First-principles data

Calculations on In4AlP4As [R3m] (-1% biaxial strain in the (11-20) plane) with PBEsol yield a directional harmonic mean hole mass ⟨1/mh*⟩⁻¹ of 0.148 m_e, a strain energy of 2.082 meV atom⁻¹ and a mean biaxial stress (tension positive) of -1.329 GPa.